First-principles data

Compound	Space group	Case	Method	Remark	Result	measured
scandium tellurate	P321	-	DFT-r2SCAN	-	self-trapping energy EST for electrons 0.56 eV; depth of the electron polaron state below the conduction band minimum 1.88 eV; self-trapping energy EST of an electron polaron on a metal or metalloid atom 0.56 eV	-
Mg4Rh7As6	Im-3m	-	DFT-r2SCAN	-	formation energy from the elements -0.71 eV per atom	-
SrMg2AlN3	Pnnm	(010)-oriented surface	DFT-r2SCAN	may be polar	γ_surf 2.85 J/m2	-
MgBe2Se3	Imm2	-	DFT-HSE06	-	p-type Fermi surface complexity factor calculated with the HSE06 hybrid functional 1.4; hole mass mh along the lowest-mass direction with the HSE06 hybrid functional 0.29 mₑ; maximum effective mass of holes over all directions with the HSE06 hybrid functional 2.75 mₑ; min[E_VB1(k) − E_VB2(k)] for the top two valence bands near the VBM (HSE06) 0.12 eV; assured p-type complexity factor at the HSE06 level 1.4; assured m*_DOS,h (HSE06) 0.77 mₑ	-
YPdIn2	Cmcm	(170)-oriented surface	DFT-r2SCAN	-	γ_surf 1.08 J/m2	-
PbZrO4	P2_1	-	DFT-r2SCAN	-	bulk modulus K 150 GPa	-
Bi2MgO6	P-31m	(0001) surface	DFT-r2SCAN	-	γ_surf 0.04 J/m2	-
Hf3Si2N6	R-3m	(0001)-oriented surface	DFT-r2SCAN	-	vacuum work function 4.82 eV	-
Ca16Pt7	Fm-3m	-	DFT-r2SCAN	-	shear modulus μ 16 GPa; Young's modulus E 42 GPa	-
Sc6Os6Ga16Al	Fm-3m	-	DFT-r2SCAN	-	computed E_gap 0.00 eV	-
Hf4GaSn2N2	P-6m2	-	DFT-r2SCAN	-	bulk modulus K 135 GPa	-
AgMgZnAlTe4	Pc	V_Te^{×} defect	r2SCAN+rVV10	-	M_tot(with vacancy) − M_tot(pristine) 0.00 Bohr magnetons	-
lithium nitride	Pm-3n	(110)-oriented surface	DFT-r2SCAN	-	γ_surf 0.04 J/m2	-
ZrTi2Ta2MoO14	P21/m	-	r2SCAN+rVV10	-	formation energy from the elements -3.06 eV per atom	-
KSr2YPtZn3	Cm	-	r2SCAN+rVV10	-	density 4.42 g/cm3; E_hull (compound itself excluded from the hull) 29 meV/atom; cohesive energy (E_coh) 2.99 eV per atom; Fermi-level density of states 0.66 per eV per atom	-
Na9Ni5Sn5O19	P1	-	r2SCAN+U	-	volume per atom 11.3 Å³ per atom	-
ordered Hf0.5Zr0.5NI0.5Br0.5	Pm	C_N defect	the study of a defect (r2SCAN+rVV10, against HSE06's band edges)	-	mid-gap defect formation energy in the most favourable chemical-potential limit 1.82 eV	-
Ca3Cd2O5	Immm	-	G₀W₀@r2SCAN, before the exciton	-	computed G0W0 band gap without excitonic effects 3.78 eV	-
LiAlN	P-3m1	-	DFT-r2SCAN	-	shear modulus μ 82 GPa; Young's modulus E 197 GPa	-
NiCu2In5Sn	P4/mbm	-	DFT-r2SCAN	-	magnetic moment 0.00 μB/atom	-
Pb2HfO4	I4/mmm	-	DFT-r2SCAN	-	elongation of the Wulff shape 1; equilibrium crystal shape (ECS) flatness 3.79; largest {hkl} Wulff area fraction 60 %; energy of formation for a particle 5 nanometres in size -2.207 eV per atom	-
MgNb3O6	P-62m	-	DFT-r2SCAN	-	bulk modulus K 152 GPa	-
PrCuAl3	I4mm	-	DFT-r2SCAN	-	shear modulus μ 59 GPa; Young's modulus E 145 GPa	-
Ca2CdO3	C2/m	-	DFT-r2SCAN	-	bulk modulus K 126 GPa	-
Mg3B4	R-3m	-	DFT-r2SCAN	-	density 2.44 g/cm3; E_hull (compound itself excluded from the hull) 4 meV/atom; cohesive energy (E_coh) 4.42 eV per atom; Fermi-level density of states 0.23 per eV per atom	-
CoNi5Ge3	P6_3/mcm	(10-12)-oriented surface	DFT-r2SCAN	-	γ_surf 1.62 J/m2	-
PbHfS3	Pnma	-	DFT-r2SCAN	-	bulk modulus K 32 GPa	-
ScHf3Co2	Fd-3m	-	BEEF-vdW	-	formation energy from the elements -0.23 eV per atom	-
Ti2CuAl3	R-3m	(11-23)-oriented surface	DFT-r2SCAN	-	γ_surf 1.85 J/m2	-
CaFe15ScGe7O32	P1	-	r2SCAN+U	the magnetic order is undecided	magnetic moment 0.05 μB/atom	-
alpha-antimony telluride	-	-	r2SCAN+D4	-	density 6.28 g/cm3; E_hull (compound itself excluded from the hull) -36 meV/atom	density 6.57 g/cm³
La12IrIn4	Im-3m	no spin	DFT-r2SCAN	-	formation energy from the elements -0.43 eV per atom	-